DFT-r2SCAN gives Ce3NpO8 in R-3m a calculated minimum direct energy gap of 0.33 eV. DFT-HSE06 predicts that As1 F5 in I4/m has a calculated minimum direct energy gap of 6.95 eV. DFT-HSE06 gives CdBeS2 in F-43m a calculated minimum direct energy gap of 2.72 eV. r2SCAN0 predicts that NaCaLuF6 in P3 has a calculated minimum direct energy gap of 11.20 eV and a density ρ of 5.56 g cm⁻³. DFT-HSE06 gives Na2 O3 Pt1 in Fddd a calculated minimum direct energy gap of 3.36 eV. DFT-HSE06 predicts that LiTlTeCl6 in P312 has a calculated minimum direct energy gap of 3.35 eV. DFT-HSE06 predicts that LiCuP2O6 in C2/c has a calculated minimum direct energy gap of 4.40 eV, a density ρ of 3.03 g cm⁻³ and a decomposition energy (negative if stable) of 46 meV atom⁻¹. DFT-HSE06 predicts that gamma-Li3PS4 has a calculated minimum direct energy gap of 3.91 eV. DFT-HSE06 predicts that CaAlTaO5 in C2/c has a calculated minimum direct energy gap of 5.69 eV, a density ρ of 5.38 g cm⁻³ and a decomposition energy (negative if stable) of -7 meV atom⁻¹. r2SCAN+U predicts that Ba1 Co4 O8 in R-3 has a calculated minimum direct energy gap of 1.56 eV. DFT-HSE06 predicts that Ag1 F4 Lu1 in Cm has a calculated minimum direct energy gap of 4.59 eV, a density ρ of 7.76 g cm⁻³ and a decomposition energy (negative if stable) of 14 meV atom⁻¹. DFT-HSE06 predicts that K1 Mg1 N1 in P4/nmm has a calculated minimum direct energy gap of 2.60 eV. HSEsol predicts that K2Ag3InTe4 in P42/mcm has a calculated minimum direct energy gap of 1.15 eV, a calculated electronic band gap Eg with SOC included of 0.91 eV, a density ρ of 5.65 g cm⁻³ and a decomposition energy (negative if stable) of 18 meV atom⁻¹. Measurements on Cs2NaInF6 (Fm-3m) find a density of 4.87 g/cm³ (K2NaCrF6 type, X-ray density). PBE0 predicts that elpasolite Cs2NaInF6 has a calculated minimum direct energy gap of 8.56 eV, a density ρ of 4.77 g cm⁻³ and a decomposition energy (negative if stable) of -33 meV atom⁻¹. In experiments on BaGa2SnSe6 (trigonal, R3), the band gap is 1.95 eV and the density is 5.253 g/cm³ (153 K, X-ray density). HSEsol gives BaGa2SnSe6 in P1 a calculated minimum direct energy gap of 2.52 eV, a density ρ of 5.27 g cm⁻³ and a decomposition energy (negative if stable) of 30 meV atom⁻¹. DFT-HSE06 predicts that yellow-phase CsPbI3 has a calculated minimum direct energy gap of 3.25 eV. Experiment gives BeAl2O4 (chrysoberyl, Pnma) a band gap of 9.0 eV (single crystal) and a density of 3.65 g/cm³. PBE0 predicts that BeAl2O4 in R3m has a calculated minimum direct energy gap of 9.37 eV, a density ρ of 3.73 g cm⁻³ and a decomposition energy (negative if stable) of 39 meV atom⁻¹. DFT-HSE06 gives Al1 Ca1 Cs1 F6 in F-43m a calculated minimum direct energy gap of 9.47 eV and a density ρ of 3.61 g cm⁻³. DFT-HSE06 predicts that WMo3O12 in Pm has a calculated minimum direct energy gap of 3.82 eV. r2SCAN+U predicts that Cd1 F6 Fe1 Li1 in P-31c has a calculated minimum direct energy gap of 3.89 eV. DFT-HSE06 gives Ba4 O11 Sr2 Ta2 in Amm2 a calculated minimum direct energy gap of 4.69 eV and a density ρ of 6.36 g cm⁻³. DFT-HSE06 gives As2 P4 Sn3 Zn3 in Cm a calculated minimum direct energy gap of 0.28 eV. DFT-HSE06 predicts that Ag2 Hf1 Te4 Zn1 in P-42m has a calculated minimum direct energy gap of 2.57 eV. r2SCAN+rVV10 gives Cs1 F4 Fe1 in P4/mbm a calculated minimum direct energy gap of 2.42 eV.